Within PBEsol ΔSCF on r2SCAN+rVV10 geometries, a surface Ga atom (bonded to 4 O, and to Cl of the adsorbate; 0.3 Å below the adsorbate-free surface's top heavy atom) beside intact adsorbed MoO2Cl2 on adsorbate-free β-Ga2O3(010) (θ = 0.73 nm⁻²) (remark: its lab check passed, but had no case like this; the surface is metastable, as it has a lower form; at best metastable, as a reacted form is lower) is found to have a Ga 2p3/2 chemical shift referenced to the substrate's own Ga 2p3/2 line of -0.02 eV.